Calculated properties

When a neutral Be interstitial in Be2YTaSi2 in P-3m1 (24-atom cell) is calculated with LAK, the N(E) within ~0.4 eV of EF is 0.234 states/eV per atom.

When a 2D sheet of Hf2TiS3Se3 in Cm, no. 8 (1 layer) is calculated with DFT-LDA, the conduction band minimum below the vacuum level is 5.65 eV.

When neutral oxygen in an interstitial position in Cs4TiGeCl12 in R-3m, no. 166 (36-atom cell) is calculated with DFT (PBE), the max. displacement of host atoms is 1.112 Å.

When the (10-10) surface of HfN in P63/mmc (5.4 Å film) is calculated with RPBE, the N(E) within ~0.2 eV of EF is 0.306 states/eV per atom.

We ran revPBE+D3(BJ) on MgCd2ZnTe4 in Cm, no. 8 and found that its harmonic average of the effective mass of holes over crystal directions is 0.231 m_e.

We ran r2SCAN meta-GGA on a lithium-on-magnesium substitution (13-fold site) in MgAl in P2/m, no. 10 (5.56% Li) and found that its N(E) within ~0.4 eV of EF is 0.387 states/eV per atom.

Experiment gives BaSi2 (Pnma) a formation enthalpy of -36.6 kcal/mol (298 K). When trigonal BaSi2 in P-3m1, no. 164 is calculated with DFT (PBE), the formation energy from the elements is -0.35 eV atom⁻¹.

When GaAl3PAs3(11-20) surface in R3m, no. 160 (6.0 Å film) is calculated with PET-OMAD-S (machine-learned potential), the E_surf is 0.83 J m⁻².

When TiCrSb2 in P-3m1, no. 164 is calculated with DFT (PBEsol), the lattice parameter along the a axis is 4.044 Å, the lattice parameter c is 5.715 Å, the density is 7.044 g/cm3, the mean nearest-neighbor separation is 2.711 Å and the minimum interatomic distance is 2.683 Å.

We ran DFT (PBEsol) on TiHfCN(11-20) surface in R3m, no. 160 (7.9 Å film) (remark: doubtful: it includes the strain energy of another functional's geometry) and found that its E_surf is 3.43 J m⁻².

When Sr2CaMgF8 in I4/mmm, no. 139 is calculated with DFT (PBEsol), the formation energy from the elements is -3.76 eV atom⁻¹.

When Co3NiCu(010) surface in Imm2, no. 44 (7.1 Å film) is calculated with PET-OMat-S (machine-learned potential), the E_surf is 2.32 J m⁻².

When Al2B3N5(100) surface in C2, no. 5 (6.3 Å film) is calculated with DFT (PBE), the conduction band minimum below the vacuum level is 2.48 eV.

We ran RPBE on B2 NiAl(110) surface (6.1 Å film) (remark: doubtful: it includes the strain energy of another functional's geometry) and found that its E_surf is 1.37 J m⁻².

We ran PET-OMat-S+D3(BJ) (machine-learned potential) on Cs2ScTlCl6 in Fm-3m and found that its volume per atom is 33.7 A^3/atom.

When the (110) surface of B2 AuZn in Pm-3m (11.2 Å film) is calculated with DFT (PBE), the workfunction is 4.84 eV.

When ZnGeAsP in I212121 is calculated with SevenNet-l3i5 (machine-learned potential), the volume per atom is 21.9 A^3/atom.

When zinc-blende MgTe(110) surface (20.7 Å film) is calculated with DFT (PBE), the VBM depth below vacuum is 5.82 eV.

We ran PET-OMAD-S (machine-learned potential) on B2NP(11-20) surface in R3m, no. 160 (4.4 Å film) and found that its E_surf is 1.14 J m⁻².

When the (001) surface of MgPb in C2/m (10.7 Å film) is calculated with DFT (PBE), the N(E) within ~0.2 eV of EF is 0.506 states/eV per atom.

When AuCuSn2 in P-3m1, no. 164 is calculated with PET-MAD-S 1.6 (machine-learned potential), the C44 is 31.18 GPa.

We ran DFT (PBEsol) on fluorite-type NiSi2(111) surface (12.4 Å film) and found that its mean nearest-neighbor separation is 2.315 Å, its z_max − z_min of the slab's atomic positions is 10.68 Å and its minimum interatomic distance is 2.297 Å.

When Cu2In2SSe3 in C2, no. 5 is calculated with PET-MAD-S 1.6 (machine-learned potential), the bulk modulus B0 is 60 GPa.

When a silver-on-silicon substitution in TiSiO4 in P321, no. 150 (1 in 6) is calculated with DFT (PBEsol), the total spin magnetic moment of the cell is 3 μ_B and the largest local spin magnetic moment μ_spin is 0.799 μ_B.